DFT results

## wurtzite aluminum nitride, Ta interstitial (Ta_i), in the q = +5 charge state
DFT-HSE06 results
Ta-N bond length (3 nearest N atoms): 1.95 Å
Ta–N bond-stretching stiffness for each of the 3 N atoms closest to Ta: 15.4 eV/Å²
distance from Ta to each of its 4th through 6th closest N neighbors: 2.35 Å
Ta–N stretching force constant for the 4th to 6th nearest N atoms: -1.8 eV/Å²

## beta-silicon nitride (P63/m, hexagonal), Ta replacing Si (Ta_Si), in the q = +1 charge state
DFT-r2SCAN results
Ta-N bond length (3 nearest N atoms): 1.91 Å
Ta–N bond-stretching stiffness for each of the 3 N atoms closest to Ta: 24.1 eV/Å²
4th shortest Ta–N interatomic distance: 1.92 Å
Ta–N stretching force constant for the 4th nearest N atom: 22.5 eV/Å²